DFT results

When an O atom (bonded to 1 In, 2 Ga and 1 Zn at 2.01 to 2.15 Å) in amorphous In-Ga-Zn oxide (In:Ga:Zn = 3:1:2) (defect-free, quenched sample 3) is calculated with HSE06 on r²SCAN geometries (remark: such values missed their lab check; a learned potential made the glass), the quadrupole coupling C_Q of ¹⁷O is -2.90 MHz.
We ran HSE06 on r²SCAN geometries on an O atom (bonded to 2 In and 2 Ga; 2.52 Å from the defect) at interstitial H (charge -1; as H on metal; nearest metals Ga at 1.8 Å, In at 1.9 Å, Ga at 2.8 Å, In at 3.1 Å and In at 3.3 Å) in a-InGaZnO (In:Ga:Zn = 2:2:1) (remark: such values missed their lab check; a learned potential made the glass; usually not the lowest form at this charge; the sign means little, as η is near 1) and found that its quadrupole coupling C_Q of ¹⁷O is 1.43 MHz.
When an O atom (bonded to 1 In and 2 Zn; 3.61 Å from the defect) at interstitial H (charge -1; as H on metal; nearest metals Zn at 1.6 Å, In at 2.0 Å, Zn at 2.3 Å, Zn at 2.8 Å and In at 3.3 Å) in amorphous In-Zn oxide (In:Zn = 1:2) is calculated with LAK on r²SCAN geometries (remark: such values missed their lab check; a learned potential made the glass; usually not the lowest form at this charge), the quadrupole coupling C_Q of ¹⁷O is 4.76 MHz.
When an O atom (bonded to 3 In at 2.07 to 2.08 Å) in indium gallium oxide (amorphous, 1 In per 1 Ga) (defect-free, melt-quenched sample 2) is calculated with HSE06 on r²SCAN geometries (remark: such values missed their lab check; a learned potential made the glass), the quadrupole coupling C_Q of ¹⁷O is 5.68 MHz.
When an O atom (bonded to 2 In and 1 Ga; 2.83 Å from the defect) at an O vacancy holding one H (charge +1; as H on metal; the missing O was bonded to 3 In and 1 Zn; nearest metals In at 1.9 Å, In at 2.5 Å, Zn at 2.6 Å, In at 2.7 Å and In at 3.3 Å) in a-InGaZnO (In:Ga:Zn = 2:1:1) is calculated with r2SCAN (remark: such values missed their lab check; a learned potential made the glass; includes a lasting rearrangement of the glass), the quadrupole coupling C_Q of ¹⁷O is 3.77 MHz and the field-gradient asymmetry η is 0.39.
When an O atom (bonded to 3 In; 3.62 Å from the defect) at an O vacancy (charge +2; the missing O was bonded to 1 In and 2 Ga; nearest metals In at 2.1 Å, Ga at 2.3 Å, Ga at 2.5 Å, Ga at 2.6 Å and Ga at 3.5 Å) in a-InGaZnO (In:Ga:Zn = 2:3:1) is calculated with HSE06 on r²SCAN geometries (remark: such values missed their lab check; a learned potential made the glass), the quadrupole coupling C_Q of ¹⁷O is 3.86 MHz.
When an O atom (bonded to 2 Ga and 1 Zn at 1.83 to 1.99 Å) in low-density non-crystalline InGaZnO4 (mass density 4.75 g/cm³) (defect-free, melt-quenched sample 3) is calculated with r²SCAN with semicore states (remark: such values missed their lab check; a learned potential made the glass), the quadrupole coupling C_Q of ¹⁷O is 5.29 MHz.
We ran r2SCAN on an O atom (bonded to 4 In at 2.13 to 2.55 Å) in a-InGaZnO (In:Ga:Zn = 5:1:6) (defect-free, melt-quenched sample 3) (remark: such values missed their lab check; a learned potential made the glass) and found that its quadrupole coupling C_Q of ¹⁷O is 2.74 MHz and its field-gradient asymmetry η is 0.61.
When an O atom (bonded to 1 In and 2 Ga; 2.54 Å from the defect) at interstitial H (charge -1; as H on metal; nearest metals Ga at 1.6 Å, In at 2.5 Å, Ga at 3.0 Å, Ga at 3.2 Å and Ga at 3.5 Å) in indium gallium oxide (amorphous, 1 In per 5 Ga) is calculated with LAK on r²SCAN geometries (remark: such values missed their lab check; a learned potential made the glass; usually not the lowest form at this charge), the quadrupole coupling C_Q of ¹⁷O is 4.91 MHz.
We ran LAK on r²SCAN geometries on an O atom (bonded to 2 In and 1 Ga; 3.62 Å from the defect) at an O vacancy holding one H (charge -1; as H on metal; the missing O was bonded to 2 In and 1 Zn; nearest metals In at 1.6 Å, In at 2.1 Å, In at 2.2 Å, Zn at 2.6 Å and Zn at 3.1 Å) in a-InGaZnO (In:Ga:Zn = 3:1:1) (remark: such values missed their lab check; a learned potential made the glass; it may ionize in a larger cell; metals trap two of the electrons, and in HSE06 such forms are almost never as stable as charge +1) and found that its quadrupole coupling C_Q of ¹⁷O is 3.94 MHz.
We ran r2SCAN on an O atom (bonded to 4 In; 3.73 Å from the defect) at an O vacancy holding one H (charge +1; as H on metal; the missing O was bonded to 2 In, 1 Ga and 1 Zn; nearest metals In at 2.0 Å, In at 2.2 Å, Zn at 2.5 Å, Ga at 2.8 Å and Zn at 3.6 Å) in a-InGaZnO (In:Ga:Zn = 5:1:3) (remark: such values missed their lab check; a learned potential made the glass; the structure isn't a minimum in HSE06; the sign means little, as η is near 1) and found that its quadrupole coupling C_Q of ¹⁷O is -2.42 MHz and its field-gradient asymmetry η is 0.94.
We ran LAK on r²SCAN geometries on an O atom (of a hydroxyl; neighbours In at 2.20 Å (which has 5 O), In at 2.23 Å (6 O), In at 2.25 Å (6 O); H at 1.012 Å; 1.01 Å from the defect) at an O vacancy holding two H (charge +2; as one H on metal and a hydroxyl; the missing O was bonded to 4 In; nearest metals In at 2.1 Å, In at 2.2 Å, In at 2.3 Å, In at 2.6 Å and In at 3.6 Å) in indium gallium oxide (amorphous, 2 In per 1 Ga) (remark: such values missed their lab check; a learned potential made the glass; the sign means little, as η is near 1) and found that its quadrupole coupling C_Q of ¹⁷O is -3.69 MHz and its field-gradient asymmetry η is 0.80.
When an O atom (bonded to 3 In and 1 Ga; 2.82 Å from the defect) at an O vacancy holding one H (charge +1; as H on metal; the missing O was bonded to 2 In and 2 Ga; nearest metals Ga at 1.8 Å, Ga at 2.0 Å, In at 2.3 Å, In at 2.4 Å and Ga at 3.4 Å) in a-InGaZnO (In:Ga:Zn = 4:1:1) is calculated with LAK on r²SCAN geometries (remark: such values missed their lab check; a learned potential made the glass), the quadrupole coupling C_Q of ¹⁷O is 1.76 MHz.
When an O atom (bonded to 1 Ga and 2 Zn at 1.80 to 1.96 Å) in amorphous In-Ga-Zn oxide (In:Ga:Zn = 1:3:6) (defect-free, quenched sample 3) is calculated with r²SCAN with semicore states (remark: such values missed their lab check; a learned potential made the glass), the quadrupole coupling C_Q of ¹⁷O is 4.12 MHz.
We ran HSE06 on r²SCAN geometries on an O atom (bonded to 3 Ga; to 3 Ga and 1 Zn without the defect; 2.51 Å from the defect) at interstitial H (charge -1; as H on metal; nearest metals Zn at 1.6 Å, Ga at 1.8 Å, Zn at 2.8 Å, Zn at 2.9 Å and Ga at 2.9 Å) in a-InGaZnO (In:Ga:Zn = 1:3:2) (remark: such values missed their lab check; a learned potential made the glass; usually not the lowest form at this charge) and found that its quadrupole coupling C_Q of ¹⁷O is 5.41 MHz.
When an O atom (bonded to 1 In, 1 Ga and 2 Zn; 3.23 Å from the defect) at an O vacancy holding two H (charge +2; as one H on metal and a hydroxyl; the missing O was bonded to 1 Ga and 2 Zn; nearest metals Ga at 1.8 Å, Zn at 1.9 Å, Zn at 2.9 Å, Ga at 3.3 Å and Zn at 3.4 Å) in a-InGaZnO (In:Ga:Zn = 1:1:4) is calculated with r2SCAN (remark: such values missed their lab check; a learned potential made the glass), the quadrupole coupling C_Q of ¹⁷O is -2.95 MHz and the field-gradient asymmetry η is 0.52.
We ran LAK on r²SCAN geometries on an O atom (bonded to 4 In; 3.52 Å from the defect) at an O vacancy (charge 0; the missing O was bonded to 4 In; nearest metals In at 1.9 Å, In at 2.1 Å, In at 2.3 Å, In at 2.3 Å and In at 3.4 Å) in a-InGaZnO (In:Ga:Zn = 10:1:1) (remark: such values missed their lab check; a learned potential made the glass; the sign means little, as η is near 1) and found that its quadrupole coupling C_Q of ¹⁷O is 1.73 MHz.
When an O atom (bonded to 2 In and 1 Ga; 3.32 Å from the defect) at an O vacancy holding one H (charge +1; as H on metal; the missing O was bonded to 3 In and 1 Ga; nearest metals Ga at 1.8 Å, In at 2.3 Å, In at 2.4 Å, In at 2.8 Å and In at 3.7 Å) in indium gallium oxide (amorphous, 3 In per 1 Ga) is calculated with HSE06 on r²SCAN geometries (remark: such values missed their lab check; a learned potential made the glass), the quadrupole coupling C_Q of ¹⁷O is 5.51 MHz.
We ran r2SCAN on an O atom (bonded to 3 In and 1 Ga; to 2 In and 1 Ga without the defect; 3.35 Å from the defect) at an O vacancy (charge 0; the missing O was bonded to 1 In, 1 Ga and 2 Zn; nearest metals Zn at 1.7 Å, In at 1.7 Å, Ga at 2.0 Å, Zn at 2.4 Å and Zn at 3.5 Å) in amorphous In-Ga-Zn oxide (In:Ga:Zn = 2:1:3) (remark: such values missed their lab check; a learned potential made the glass; it may ionize in a larger cell; includes a lasting rearrangement of the glass) and found that its quadrupole coupling C_Q of ¹⁷O is -2.77 MHz and its field-gradient asymmetry η is 0.14.
We ran HSE06 on r²SCAN geometries on an O atom (bonded to 4 In at 2.13 to 2.27 Å) in indium zinc oxide (amorphous, 2 In per 1 Zn) (defect-free, melt-quenched sample 1) (remark: such values missed their lab check; a learned potential made the glass; the sign means little, as η is near 1) and found that its quadrupole coupling C_Q of ¹⁷O is -3.65 MHz.
When an O atom (bonded to 2 In and 1 Ga; 3.10 Å from the defect) at an O vacancy holding one H (charge +1; as H on metal; the missing O was bonded to 3 In and 1 Ga; nearest metals Ga at 1.8 Å, In at 2.4 Å, In at 2.5 Å, In at 2.5 Å and Ga at 3.6 Å) in a-InGaZnO (In:Ga:Zn = 2:1:2) is calculated with HSE06 on r²SCAN geometries (remark: such values missed their lab check; a learned potential made the glass), the quadrupole coupling C_Q of ¹⁷O is 5.95 MHz.
When an O atom (bonded to 1 Ga and 3 Zn; 2.75 Å from the defect) at an O vacancy holding one H (charge -1; as H on metal; the missing O was bonded to 1 Ga and 3 Zn; nearest metals Ga at 1.5 Å, Zn at 1.7 Å, Zn at 1.8 Å, Zn at 2.0 Å and Ga at 3.3 Å) in gallium zinc oxide (amorphous, 1 Ga per 1 Zn) is calculated with HSE06 on r²SCAN geometries (remark: such values missed their lab check; a learned potential made the glass; metals trap two of the electrons, and in HSE06 such forms are almost never as stable as charge +1), the quadrupole coupling C_Q of ¹⁷O is 2.23 MHz.
We ran r²SCAN with semicore states on an O atom (bonded to 3 In and 1 Zn at 1.98 to 2.24 Å) in indium zinc oxide (amorphous, 1 In per 1 Zn) (defect-free, melt-quenched sample 1) (remark: such values missed their lab check; a learned potential made the glass; the sign means little, as η is near 1) and found that its quadrupole coupling C_Q of ¹⁷O is -2.09 MHz.
When an O atom (bonded to 1 In and 2 Ga; 3.52 Å from the defect) at an O vacancy (charge 0; the missing O was bonded to 1 In, 1 Ga and 1 Zn; nearest metals Ga at 1.6 Å, Zn at 1.8 Å, In at 2.0 Å, Zn at 3.4 Å and Ga at 3.5 Å) in a-InGaZnO (In:Ga:Zn = 1:2:1) is calculated with r2SCAN (remark: such values missed their lab check; a learned potential made the glass), the quadrupole coupling C_Q of ¹⁷O is 5.22 MHz and the field-gradient asymmetry η is 0.75.